First-principles data

r2SCAN+rVV10 gives a 5-atom Mg cluster adsorbed on H-passivated Si(100)-2×1, one H bonded to every dimer atom (energetically preferred flat adsorption geometry) (remark: a lower flat form between the capping groups may have been missed; the flat form isn't level) a shortest Mg-Mg internuclear distance in the cluster of 3.04 Å, a shortest adsorbate–H(surface) distance of 2.26 Å, a q_B(cluster) of 1.14 e, a Hirshfeld net spin population N↑ − N↓ of the cluster of 0.0 μ_B and an E_adh, frozen free-cluster reference (positive = bound) of 1.20 eV.

r2SCAN+rVV10 gives a cluster of 4 Mg atoms on the bare AlN(10-10) surface (energetically preferred flat adsorption geometry) (remark: the flat form isn't level) a shortest Mg-Mg internuclear distance in the cluster of 2.86 Å, a shortest adsorbate–N(surface) distance of 2.01 Å, a Hirshfeld net spin population N↑ − N↓ of the cluster of 0.1 μ_B and an E_adh, frozen free-cluster reference (positive = bound) of 6.30 eV.

r2SCAN+rVV10 predicts that a cluster of 4 Mg atoms on the bare InP(110) surface (lowest in energy among the heaped or upright isomers) has a shortest Mg-Mg internuclear distance in the cluster of 2.85 Å, a shortest adsorbate–P(surface) distance of 2.46 Å, a Hirshfeld net spin population N↑ − N↓ of the cluster of 0.0 μ_B and an E_adh, frozen free-cluster reference (positive = bound) of 4.42 eV.

r2SCAN+rVV10 predicts that a 2-atom Mg cluster on bare Ge(100), with buckled dimers (p(2×2)) (lowest flat-lying form) (remark: may include a change of the surface itself; the flat form may be barely stable, or a saddle; the flat form isn't level) has a shortest Mg-Mg internuclear distance in the cluster of 3.50 Å, a shortest adsorbate–Ge(surface) distance of 2.59 Å, a q_B(cluster) of 2.65 e, a Hirshfeld net spin population N↑ − N↓ of the cluster of 0.0 μ_B and an E_adh, frozen free-cluster reference (positive = bound) of 3.82 eV.